Calculated properties

Compound  Case  Theory  Remark  Result
single Si atom on a pristine freestanding 1H-WSe<sub>2</sub> monolayer  at a site where it displaces an atom of the sheet  r2SCAN+rVV10  bonds of the sheet break open  distance from the sheet's mid-plane 1.66 Å; lateral distance from the defect's centre 1.91 Å; shortest distance from the guest Si to the sheet's Se 2.13 Å; shortest distance from the guest Si to the sheet's W 2.54 Å
one S atom on free-standing monolayer h-BN with an O-substituted single B vacancy (its 3 rim atoms replaced by O)  at its landing site  r2SCAN+rVV10  -  distance from the sheet's mid-plane 1.95 Å; Bader charge of S -0.24 e; magnetic moment in the PAW sphere of S 0.00 μB; shortest distance from the guest S to the sheet's N 1.88 Å; largest displacement of an atom of the sheet 0.24 Å; net spin moment 0.00 μB
single Pb atom on freestanding pristine monolayer 1T-PtS<sub>2</sub>  at the first-order saddle point of the penetration path  r2SCAN+rVV10  -  distance from the sheet's mid-plane 1.37 Å; Bader charge of Pb 0.96 e; Hirshfeld moment of Pb 0.00 μB; net spin moment 0.0 μB; shortest Pb-S distance 2.43 Å; shortest Pb-Pt distance 2.64 Å
one Sr atom on free-standing graphene with a six-atom hole (one ring) whose 6 rim atoms each carry one F  where it lands  r2SCAN+rVV10  this method missed its lab check  distance from the sheet's mid-plane 1.36 Å
single Se atom on a pristine freestanding 1H-MoS<sub>2</sub> monolayer  at its landing site  r2SCAN+rVV10  -  distance from the sheet's mid-plane 3.61 Å; Bader charge of Se -0.05 e; magnetic moment in the PAW sphere of Se 0.00 μB; shortest distance from the guest Se to the sheet's S 2.08 Å; largest displacement of an atom of the sheet 0.04 Å; net spin moment 0.00 μB
isolated Sn atom on substrate-free 1T-HfSe<sub>2</sub> single layer with a cross-layer Se vacancy pair on nearest-neighbour top and bottom sites  at its adsorption site  r2SCAN+rVV10  this method missed its lab check  distance from the sheet's mid-plane 2.03 Å
single Zr atom on freestanding monolayer 1H-MoTe<sub>2</sub> with a V_Mo defect  at the first-order saddle point of the penetration path  r2SCAN+rVV10  -  distance from the sheet's mid-plane 2.37 Å; Bader charge of Zr 1.31 e; Hirshfeld moment of Zr 1.00 μB; net spin moment 2 μB; shortest Zr-Te distance 2.69 Å; deformation energy of the sheet 1.63 eV
one C atom on free-standing pristine monolayer 1H-MoS2  at the transition state for passing through  r2SCAN+rVV10  bonds of the sheet break open  distance from the sheet's mid-plane 1.56 Å; Bader charge of C -0.82 e; magnetic moment in the PAW sphere of C 0.24 μB; shortest distance from the guest C to the sheet's S 1.65 Å; shortest distance from the guest C to the sheet's Mo 2.06 Å; largest displacement of an atom of the sheet 0.66 Å
single Mg atom on freestanding 1H-phase MoTe<sub>2</sub> monolayer with two Te vacancies on opposite faces at nearest sites  at its adsorption site  r2SCAN+rVV10  this method missed its lab check  distance from the sheet's mid-plane 2.15 Å